monoclinic ZrO2 [P21/c], Ru on Zr's site; DD-RSH-CAM; shortest Ru–O bond length, q = 0: 1.91 Å; off-center displacement of Ru (charge state 0): 0.26 Å; shortest Ru–O bond length, q = -1: 1.99 Å; off-center displacement of Ru (charge state -1): 0.25 Å; shortest Ru–O bond length, q = -2: 2.05 Å; off-center displacement of Ru (charge state -2): 0.33 Å
bixbyite O<sub>3</sub>Y<sub>2</sub>, Ru interstitial defect; HSE; shortest Ru–O bond length, q = +5: 1.96 Å; shortest Ru–O bond length, q = +4: 1.95 Å; shortest Ru–O bond length, q = +3: 2.09 Å; shortest Ru–O bond length, q = +2: 2.17 Å; shortest Ru–O bond length, q = +1: 2.20 Å; shortest Ru–O bond length, q = 0: 2.39 Å